DFT results

RPBE gives Zn impurity at the hcp-Ru Σ13(31-40)[0001] STGB (one solute per 0.83 nm² of boundary area) (remark: the same calculation in r2SCAN missed its lab check) a ΔE_seg for the most stable segregation site, bulk Ru substitutional reference (negative = attractive) of -0.69 eV.